formula; case; functional; remark; solution energy (taking up wurtzite ZnO and giving off monoclinic ZrO2) [eV per Zn]
m-ZrO2 (001) slab in vacuum (P21/c, 6 cation layers); 2×1 cell, bare, doped with 1 Zn for Zr and 1 O vacancy per 54 Å² cell, dopants in the middle layers; one-shot HSE06 on r2SCAN+rVV10 orbitals and geometries; "not checked against measurements; the doped film is only metastable"; 1.637